DFT results

At the r2SCAN with HSE06 band edges level, Li_Ca in Ca₂SnO₄ (Imma, no. 74) (site 4e at 0 0.25 0.61, in the growth that favours it most) (remark: further charges may be stable) shows a defect formation enthalpy with the Fermi energy at midgap of 0.99 eV.
At the DD-RSH-CAM level, Mg on Sc's site in ScGa7N8 (Cm) (remark: further charges may be stable) shows a zero-phonon line for electron capture in charge state 0 of 2.84 eV, a reorganisation energy λ for electron capture by a centre of charge 0 of 0.72 eV, an average phonon energy for electron capture in charge state 0 of 58 meV, a lower bound to the Huang-Rhys S factor for electron capture at a centre in charge state 0 of 12.5, a classical nonradiative multiphonon (NMP) barrier for electron capture in charge state 0 of 1.56 eV and a luminescence band maximum for radiative capture of an electron by the defect with charge 0 of 2.12 eV.
According to r2SCAN with HSE06 band edges, Mg_Ga in defect chalcopyrite ZnGa₂Se₄ (site 2c at 0 0.5 0.25, in the growth that favours it most) (remark: further charges may be stable) has a defect formation enthalpy with the Fermi energy at midgap of 0.37 eV.
According to r2SCAN+rVV10, C₈H₈BiCl₃N₄ (P1̄, no. 2) has a closest C–H contact distance of 1.08 Å, a closest C–N contact distance of 1.33 Å, a closest Bi–N contact distance of 2.52 Å, a closest Bi–Cl contact distance of 2.60 Å and a closest H–Cl contact distance of 2.75 Å.
According to HSE06, a random solid solution of (Ba₀.₁₂₅Sr₀.₈₇₅)₂SiO₄ (Pnma, no. 62) (remark: The cell didn't keep the structure that is given, since the atoms of one kind of site moved 0.35 Å together, so its values are those of a distorted form) has a computed energy gap including spin-orbit interaction of 6.32 eV.
At the r²SCAN level, Sc₂Zr₂O₇ (1 1 1) (C2/m, no. 12) (outermost layer O, subsurface O and Sc, from the bulk band edges) shows an electron affinity (EA) of 1.86 eV.
At the r2SCAN with HSE06 band edges level, Mg_Pr in PrInO₃ perovskite shows a photoluminescence linewidth at 300 K for recombination of a conduction-band electron with the defect in charge state 0 of 0.67 eV.
At the r²SCAN level, Ti₂Sn (101̄0) (P6₃/mmc, no. 194) (outermost layer a half-occupied layer of Ti, subsurface TiSn) shows an isotropic part of the surface stress tensor (positive for tension) of 0.3 N/m.